Calculated properties

[r2SCAN] rhombohedral mercury zinc titanium oxide (HgZnTi2O6) (space group R3): incompressibility = 165 GPa
[r2SCAN] rhombohedral titanium niobium tungsten carbide (Ti3Nb4WC8) (space group R-3m): incompressibility = 304 GPa
[r2SCAN+U] monoclinic Ba6Fe4Ga2Si3O21 (space group P2): incompressibility = 87 GPa
[r2SCAN] orthorhombic ZnGa4As4S (space group Imm2): incompressibility = 72 GPa
[r2SCAN] cubic intermetallic Ni3CuBe4 (space group Im-3m): incompressibility = 186 GPa
[r2SCAN] NbCd4 (space group I4/mmm): incompressibility = 80 GPa
[r2SCAN] orthorhombic intermetallic LiCu2Sn (space group Pmmn): incompressibility = 83 GPa
[r2SCAN] monoclinic copper beryllium telluride (Cu2Be13Te14) (space group Pm): incompressibility = 59 GPa
[r2SCAN] monoclinic Ag2Ni3Mn3FePd(AsO4)2(PO4)4 (space group C2): incompressibility = 126 GPa
[r2SCAN] orthorhombic intermetallic WCoPt (space group Imm2): incompressibility = 275 GPa
[r2SCAN+U] triclinic vanadium tungsten oxide (V2W2O11) (space group P-1): incompressibility = 86 GPa
[r2SCAN] trigonal intermetallic PaUTi (space group P-3m1): incompressibility = 112 GPa
[r2SCAN+rVV10] cubic SrF2 (space group Fm-3m): incompressibility = 77 GPa [experimental value: bulk modulus = 70 GPa (cubic, polycrystal, 293 K)]
[r2SCAN] TlAlSiO4 (space group Pnma): incompressibility = 64 GPa
[r2SCAN+rVV10] orthorhombic Zn2InOF5 (space group Cmmm): incompressibility = 128 GPa
[r2SCAN+U] tetragonal LiCoSiO4 (space group P4122): incompressibility = 189 GPa